The recoil ejection of ZnBr from the surface of initially bare amorphous InGaZnO4, then modified (O replaced by 2 Br: 0.9 per nm²) (kick along the outward normal to the group ZnBr as a whole with ligands that it shared with its neighbours, which has 2 Zn-O, 1 Zn-Br and 1 Br-Zn bonds to the surface and whose Zn lies 1.53 Å below the highest atom, 1.16 nm² cell at 0 K, one trajectory after a recoil of 12.58 eV) was studied in r2SCAN molecular dynamics (remark: a learned potential made the glass), where its maximum substrate atom displacement at the moment of ZnBr escape equals 0.97 Å.
Within HSE06 on r2SCAN geometries, a Zn atom (bonded to 4 O; 3.80 Å from the defect) at an O vacancy with one H 3.2 Å away (charge -1; as H on metal; the missing O was bonded to 2 In, 1 Ga and 1 Zn; the metals nearest to the vacant site are Ga at 1.5 Å, In at 1.9 Å, In at 2.1 Å, Ga at 3.7 Å and In at 3.8 Å) in amorphous 4:1:1 indium-gallium-zinc oxide (remark: such values missed their lab check; a learned potential made the glass; it may ionize in a larger cell; metals trap two of the electrons, and in HSE06 such forms are almost never as stable as charge +1; includes a lasting rearrangement of the glass) is found to have a QCC C_Q for Zn-67 of 18.7 MHz.
Si2H6 adsorbed on Mo(110) precovered with 2.3 (Cp) per nm² (1.75 nm² cell) was studied in r2SCAN+rVV10//rev-vdW-DF2 (remark: the same calculation in rev-vdW-DF2 missed its lab check on clean surfaces; an adsorbed state may be short-lived; it may split as it lands), where its chemisorption or physisorption energy (negative if bound) equals -0.43 eV.
The lanthanum-yttrium pair (La_{Hf}–Y_{Zr}) in ordered Hf0.5Zr0.5O2 in Pc, no. 7 (polar orthorhombic phase, Hf and Zr in alternate (001) planes, charge -1, spin 1/2, about C1 symmetry, nucleus: Y with 7 O at 2.16 to 2.37 Å, part of the defect, 6.97 Å from the atom with the most spin) was studied in HSE06 (remark: this charge is never the stable one; the defect's images may have set the spin's place; the isotropic part lacks core polarization), where its isotropic hyperfine constant a of yttrium-89 equals 0.09 MHz and its axial component b of the ⁸⁹Y hyperfine tensor (where A∥ = a + 2b) equals -0.02 MHz.
An O atom (neighbours In at 2.09 Å (which has 4 O), In at 2.15 Å (5 O), In at 2.20 Å (4 O); 2.6 Å from the defect) at an O vacancy with one H 2.6 Å away (charge 0; as H on metal; the missing O was bonded to 3 In and 1 Zn; the metals nearest to the vacant site are In at 1.8 Å, Zn at 1.9 Å, In at 2.2 Å, In at 2.7 Å and In at 3.4 Å) in amorphous In-Zn oxide (In:Zn = 2:1) was studied in HSE06 on r2SCAN geometries (remark: not checked against measurements; a learned potential made the glass; the structure isn't a minimum in HSE06; it may ionize in a larger cell; this form is never the stable one in HSE06), where its ¹⁷O Fermi contact term equals -35.1 MHz, its smallest-magnitude principal value of the ¹⁷O hyperfine tensor equals -24.0 MHz, its principal ¹⁷O hyperfine coupling constant of intermediate magnitude equals -24.5 MHz and its largest-magnitude principal component of the oxygen-17 hyperfine interaction equals -56.7 MHz.
Within ωB97X-D3(BJ), the transition state of the gas-phase oxidative addition Mo(EtCp)2 + NH3 → MoH(EtCp)2(NH2) (singlet pathway) is found to have a N···H separation in the bond undergoing cleavage of 1.44 Å, a Mayer bond index of the breaking N···H bond of 0.39, a Mo-N distance (forming bond) of 2.24 Å, a Mo–N Mayer bond order (forming bond) of 0.45, a Mo-H distance (forming bond) of 1.73 Å and a Mo–H Mayer bond order (forming bond) of 0.50.
Mg on Hf's site next to Ti on Hf's site in monoclinic HfO2 in P21/c (net spin 1 μB at charge -1 and 0 μB at charge -2) was studied in DD-r2SCAN (remark: one charge is never the lowest (negative U); from an extrapolated curve; such barriers missed their lab check, and real ones can be far lower), where its Marcus barrier for electron capture in charge state -1 equals 2.32 eV.
A substitutional palladium impurity at the arsenic site in monoclinic As2Se3 in P2_1/c, no. 14 (4e Wyckoff site, 3 Se neighbours, mean distance 2.42 Å) was studied in r2SCAN+rVV10 with HSE06 band edges (remark: less sure for a partly filled d or f shell), where its ε(+1/0) − E_v equals 0.38 eV, its E_c − ε(+1/0) equals 1.62 eV, its ε(0/-1) − E_v equals 1.06 eV, its E_c − ε(0/-1) equals 0.93 eV, its ε(-1/-3) − E_v equals 1.69 eV and its E_c − ε(-1/-3) equals 0.31 eV.
Within r2SCAN on r2SCAN+rVV10 geometries, an Al atom (in C2H5Al; bonded to C, and to 3 O of the surface) of the adsorbed product of the step O-H* + O-AlEt2* → (O)2AlEt* + C2H6 (earlier: AlEt3 monomer binds at O-H and loses Et as C2H6) on amorphous Ta2O5 with 4.7 OH groups/nm² (coverage = 0.79/nm2) (remark: one small patch, and a learned potential made the glass; the surface is metastable, as it has a lower form; the product may have lower forms) is found to have a net Bader charge of the aluminum atom in the ground state of 2.40 e, a Bader atomic charge q(Al) in the core-hole final state, hole charge counted of 2.70 e and a Bader electron gain ΔN of the adsorbate in response to core ionization (overestimates the transferred charge) of 0.38.
Within LDA, a (110) rs-MgO/rs-ZnO SL (3 and 1 cation planes in turn, stress-free, space group Pmmm, pseudocubic axes a ≤ b) (remark: not checked against measurements) is found to have a lattice parameter a of 4.177 Å, a unit cell parameter b of 4.177 Å, a unit-cell dimension c of 4.174 Å, a V_f.u. of 18.21 Å³ and a largest deviation of α, β or γ from 90° of 0.1 °.
An H atom (of a hydroxyl; nearest O at 0.982 and 1.86 Å; its O has Ga at 1.88 Å (which has 4 O), Ga at 1.96 Å (5 O)) at interstitial H (charge +1; as a hydroxyl; nearest metals Ga at 2.5 Å, Ga at 2.5 Å, Ga at 2.7 Å, Ga at 2.9 Å and Ga at 3.1 Å) in a-Ga2O3 was studied in r2SCAN (remark: such values missed their lab check, which had only other elements; a learned potential made the glass), where its ²H quadrupolar coupling constant (C_Q) equals 0.238 MHz and its η (EFG) equals 0.12.
Within LDA + Kubo-Greenwood on PBEsol geometries, magnesium atoms randomly occupying tantalum lattice sites in Ta in Im-3m, no. 229 (concentration of 3.0 per 100 host sites, no thermal vibrations, isotropic average) is found to have a residual resistivity ρ_0 of 16.1 micro-ohm cm and a ratio of residual resistivity ρ_0 to defect content of 5.4 μΩ cm per % of sites.